First-principles data

According to DFT-PBEsol, MgTaNbO6 [P4_2nm] ((001) biaxial strain, ε = +0.75%) has an out-of-plane strain ε⊥ for the (001) orientation of -0.455 %.
At the DFT-PBE level, GeSi2O6 [C222] (uniaxial strain ε = +1.6% along [100]) shows an average volume per atom of 15.0 Å³/atom.